Calculated properties

O₃PtSr(110) [Cmcm, #63], 9.2 Å thick film by HISS+SOC => E_vac − E_CBM 3.8 eV
hcp Sn(0001) [P6₃/mmc, #194], 10.6 Å thick film by DFT-HSE06 => calculated VBM–CBM gap 0.0 eV [experimental value: bulk Sn (α (gray tin), Fd-3m): band gap 0.0 eV (zero-gap)]
Mo2RuNi [I4/mmm], (100) surface, 7.6 Å film by rMS-RPBEl => N(E) within ~0.2 eV of EF 0.864 states/eV per atom
Co₂Sn₃Y₃(010) [C2/m, #12], 10.8 Å thick film by DFT-HSE06 => N(E) within ~0.2 eV of EF 0.578 states/eV per atom